Computed values

r2SCAN run on InGaZnO4 with an amorphous structure, Ga atom (bonded to 4 O; 2.84 Å from the defect) at interstitial H (charge +1; as a hydroxyl; nearest metals Ga at 2.5 Å, In at 2.6 Å, In at 2.8 Å, Zn at 2.8 Å and Ga at 2.8 Å) (remark: not checked against measurements; a learned potential made the glass; without the cell's charged background, about 0.2 eV higher per unit of positive charge; with the core hole its sign may differ) finished: initial-state Ga 1s binding-energy shift (relative to its element's mean in the defect-free film) = 0.28 eV, initial-state Ga 1s binding-energy shift (relative to the same atom without the defect) = 0.12 eV